First-principles data

Task: estimate the RPBE at r2SCAN's lattice result for the P_N–Nᵢ complex in α-GaN (charge -1, C1 symmetry).
Answer: bond length P-N (at the defect) 1.698 Å